[r2SCAN on HSE06 geometries] wurtzite AlN (P63mc), C on N's site next to Li on Al's site, charge -2, spin 1/2, about C3v symmetry, nucleus: Al with 4 N at 1.83 to 1.91 Å, 4.88 Å from the atom with the most spin, mean of 3 alike: aluminum-27 nuclear quadrupole coupling eQV_zz/h = -5.48 MHz, ∫(ρ↑ − ρ↓) dV over the atom's Voronoi cell = 0.002 electrons
[r2SCAN on HSE06 geometries] theta-Al2O3 (C2/m), Hf on Al's site next to Si on Al's site, charge -1, spin 1/2, on the Al site with 4 O at a mean 1.77 Å and the Al site with 6 O at a mean 1.93 Å, about Cs symmetry, nucleus: Al with 6 O at 1.78 to 1.98 Å, 3.08 Å from the atom with the most spin, mean of 2 alike: aluminum-27 nuclear quadrupole coupling eQV_zz/h = -5.56 MHz, ∫(ρ↑ − ρ↓) dV over the atom's Voronoi cell = 0.008 electrons